| Compound | Symmetry | System | Functional | Result |
|---|---|---|---|---|
| TiW | Pm-3m | +1% (001) biaxial strain | PW91 | volume 16.1 Å³ per atom |
| HfSSe | P3m1 | - | GW (G0W0 from PBE) | calculated smallest direct gap 2.421 eV |